non-crystalline Ta2O5, reaction Ta-O + H2S → Ta-SH + H-O of one molecule with one Ta-O bond, at one 1.94 Å bond picked for a low product, with the attacked Ta bonded to 6 O, and the leaving O to 2 Ta at an angle of 133° to the bond
functional: r²SCAN on r²SCAN+rVV10 geometries
remark: not checked against measurements; a learned potential made the glass; other bonds change too; the search is unsure in glasses with a metal
energy of the pre-reaction complex relative to the gas-phase molecule and the bare glass: 0.57 eV

H12Si108 model of a-Si:H with 10% H, reaction Si-H + HCl → Si-Cl + H2 of one molecule with one Si-H bond, at one 1.5 Å bond picked as typical, with the attacked Si bonded to H at 1.50, Si at 2.38, Si at 2.39 and Si at 2.41 Å, and the leaving H to 1 Si
functional: PBE0-D3(BJ) on r²SCAN+rVV10 geometries
remark: not checked against measurements; a learned potential made the glass; some cells of the glass have a lower form
energy of the pre-reaction complex relative to the gas-phase molecule and the bare glass: 0.61 eV

non-crystalline Nb2O5, reaction Nb-O + CH3OH → Nb-OCH3 + H-O of one molecule with one Nb-O bond, at one 1.8 Å bond picked for a low product, with the attacked Nb bonded to 5 O, and the leaving O to 2 Nb at an angle of 142° to the bond
functional: r²SCAN+rVV10
remark: not checked against measurements; a learned potential made the glass; other bonds change too; the search is unsure in glasses with a metal
energy of the pre-reaction complex relative to the gas-phase molecule and the bare glass: -0.54 eV

borophosphosilicate glass with three B and two P to 14 Si (modelled as Si28B6P4O75), reaction P-O + CH3OH → P-OCH3 + H-O of one molecule with one P-O bond, at one 1.57 Å bond picked as typical, with the attacked P bonded to 4 O, and the leaving O to 1 P and 1 Si at an angle of 163° to the bond
functional: r²SCAN on r²SCAN+rVV10 geometries
remark: not checked against measurements; the glass is a bond-switching model
energy of the pre-reaction complex relative to the gas-phase molecule and the bare glass: -0.29 eV